DFT results

monoclinic hafnium oxide, Sc–W defect pair (Sc_Hf–W_Hf), charge -1, spin 1, about C1 symmetry, nucleus: W with 7 O at 1.99 to 2.21 Å, part of the defect and with the most spin by PBEsol on HSE06 geometries -> spin density integrated over the atom's Voronoi cell 1.370 electrons
4H-SiC (P63mc), F on C's site next to vanadium (V, which isn't a vacancy) on Si's site, 4H polytype, charge 0, spin 1, on the hexagonal site of Si and the quasi-cubic site of C, about Cs symmetry, nucleus: Si with 4 C at 1.87 to 1.90 Å, 3.16 Å from the atom with the most spin, mean of 2 alike by HSE06 -> spin density integrated over the atom's Voronoi cell 0.006 electrons, s-projected spin magnetization within the atom's PAW sphere 0.002 electrons, p contribution to the site's PAW-sphere spin magnetisation 0.003 electrons